Computed values

We ran HSE06 on LiPdCl4 (space group P21/c) and found that its max. abs. magnetic moment per Pd atom (within atomic spheres) is 0.57 μ_B and its max. abs. magnetic moment per Cl atom (within atomic spheres) is 0.16 μ_B.